Calculated properties

compound, symmetry, method, result
SrCa2(PO4)2, R-3m, DFT-r2SCAN, elastic constant (C11) 168 GPa; elastic constant (C12) 71.2 GPa; elastic constant (C13) 64.7 GPa; elastic constant (C33) 227 GPa; elastic constant (C44) 36.6 GPa; elastic constant (C14) -10.5 GPa
Sc8P3Te3S, R-3m, DFT-r2SCAN, states at the Fermi level 0.47 per eV per atom